Simulation summary

Compound	Case	Method	Remark	Spin-up minus spin-down s-electron count in the atomic PAW sphere [electrons]	p-orbital spin population in the atom's PAW sphere [electrons]	d contribution to the atomic spin moment inside the PAW sphere [electrons]
amorphous InGaZnO4	In atom (neighbours O at 2.10, 2.11, 2.24 and 2.42 Å; nearest metal Zn at 2.99 Å; 2.18 Å from the defect) with the most spin in its sphere at an O vacancy (charge +1; the missing O was bonded to 2 In, 1 Ga and 1 Zn; nearest metals Zn at 2.2 Å, In at 2.2 Å, In at 2.4 Å, Ga at 2.8 Å and Zn at 3.2 Å)	LAK on r²SCAN geometries	a learned potential made the glass; it may ionize in a larger cell; this form is never the stable one in HSE06	0.108	0.059	0.005